Simulation summary

Within transition-state theory on HSE06-D3(BJ)//r2SCAN+rVV10, the reaction Ru(chd)(CO)3 → Ru(chd)(CO)2* + CO (Ru(chd)(CO)3 = tricarbonyl(1,3-cyclohexadiene)ruthenium) at a full inhibitor layer of acetylacetone (enol) (bound by Hacac + NH2* → C5H7O2* + NH3; 3.4 per nm²), less one molecule per cell, on amorphous Si$_3$N$_4$ with 4.3×10¹⁴ cm⁻² NH$_2$ and 4.3×10¹⁴ cm⁻² NH (1.16 nm² cell, gas at 10 Pa) (remark: not checked against measurements; a lower path may exist; from a constrained structure, not a true saddle; its edge-sharing tetrahedra may be unusually reactive; one patch of a glass that a learned potential made; the slab has a lower form; with estimated vibrations) is found to have a log10 of the rate constant of the reaction from the adsorbed state in s⁻¹ (250 °C) of -10.7.
Within transition-state theory on rev-vdW-DF2//r2SCAN+rVV10, the reaction [C2H3O2]* + Mo(NMe2)4 → NMe2* + [C2H3O2]Mo(NMe2)3* (Mo(NMe2)4 = tetrakis(dimethylamido)molybdenum) at a full inhibitor layer of acetic acid (bound by AcOH → C2H3O2* + ½ H2; 7.4 per nm²) on clean W(110) surface (1.48 nm² cell, gas at 10 Pa) (remark: not checked against measurements; from a constrained structure, not a true saddle; with estimated vibrations) is found to have a log10 of the rate constant of the reaction from the adsorbed state in s⁻¹ (250 °C) of -72.9.
The reaction O-H* + MoCl5 → O-MoCl4* + HCl at a full inhibitor layer of (dimethylamino)trimethylsilane (bound by SiMe3(NMe2) + H* → SiC3H9* + C2H7N; 0.7 per nm²) on methylated amorphous SiO$_2$ as a model for SiOCH, with 2.8 Si–CH$_3$ nm⁻² and 1.4 OH nm⁻² (1.45 nm² cell, gas at 10 Pa) was studied in transition-state theory on rev-vdW-DF2//r2SCAN+rVV10 (remark: not checked against measurements; one patch of a glass that a learned potential made; the slab may have a lower form; with estimated vibrations), where its log10 of the rate constant of the reaction from the adsorbed state in s⁻¹ (400 °C) equals -2.8.
The reaction [CH3O3S]* + HfCp(NMe2)3 → NMe2* + [CH3O3S]Hf(C5H5)(NMe2)2* (HfCp(NMe2)3 = (cyclopentadienyl)tris(dimethylamido)hafnium) at a full inhibitor layer of methanesulfonic acid (bound by MeSO3H → CH3SO3* + ½ H2; 5.7 per nm²), less one molecule per cell, on clean Ru(0001) surface (1.57 nm² cell, gas at 10 Pa) was studied in transition-state theory on rev-vdW-DF2//r2SCAN+rVV10 (remark: not checked against measurements; from a constrained structure, not a true saddle; with estimated vibrations), where its log10 of the rate constant of the reaction from the adsorbed state in s⁻¹ (250 °C) equals -20.6.
The reaction [C4H9S]* + Mo(C6H6)2 → [C4H9S]Mo(C6H6)* + C6H6 at a full inhibitor layer of butanethiol (bound by BuSH → C4H9S* + ½ H2; 5.6 per nm²), less one molecule per cell, on TiN (100), bare (1.78 nm² cell, gas at 10 Pa) was studied in transition-state theory on rev-vdW-DF2//r2SCAN+rVV10 (remark: not checked against measurements; from a constrained structure, not a true saddle; the reference layer relaxed to a lower form; with estimated vibrations), where its log10 of the rate constant of the reaction from the adsorbed state in s⁻¹ (250 °C) equals -23.8.
The reaction PH3 → PH2* + H* on amorphous Al2O3 with 7.2 OH per nm² (1.11 nm² cell, gas at 10 Pa) was studied in transition-state theory on HSE06-D3(BJ)//r2SCAN+rVV10 (remark: r2SCAN+rVV10 missed its lab check on sticking probabilities; includes a surface proton's move; one patch of a glass that a learned potential made; the slab has a lower form; with estimated vibrations), where its log10 of the rate constant of the reaction from the adsorbed state in s⁻¹ (250 °C) equals -10.6.
The reaction O-H* + HfCp2Me2 → O-Hf(C5H5)Me2* + CpH (HfCp2Me2 = bis(cyclopentadienyl)dimethylhafnium) at a full inhibitor layer of butanethiol (bound by BuSH + OH* → C4H9S* + H2O; 3.3 per nm²) on amorphous HfO2 with 6.7 OH per nm² (1.19 nm² cell, gas at 10 Pa) was studied in transition-state theory on ωB97M-V//r2SCAN+rVV10 (remark: not checked against measurements; a surface atom is drawn up, over an unknown barrier; an unconfirmed saddle; one patch of a glass that a learned potential made; with estimated vibrations), where its log10 of the rate constant of the reaction from the adsorbed state in s⁻¹ (250 °C) equals -18.9.